r²SCAN gives a V_Si-4H complex near the Si3N4/Si(001) interface (1.2 Å into the Si from interface 1) (remark: one site in one model; shallow levels aren't counted) an equilibrium charge state for any Fermi level position in the Si gap of 0.00 e.

HISS gives an O dangling bond (backed by one Si) with Cl in place of the O near the interface of SiO2 on Si(001) (model 2) (3.8 Å into the amorphous SiO2 from interface 2) (remark: one site in one model; shallow levels aren't counted) an equilibrium charge state for any Fermi level position in the Si gap of 0.00 e.

HISS predicts that a Si dangling bond (backed by three Si) with added SH near the interface of HfSiO4 on Si(001) (0.6 Å into the Si from interface 2, the lower (001) face of Si against HfSiO4) (remark: one site in one model; shallow levels aren't counted; a lower structure may be missing; its depth differs with its charge) has an equilibrium charge state for any Fermi level position in the Si gap of 0.00 e.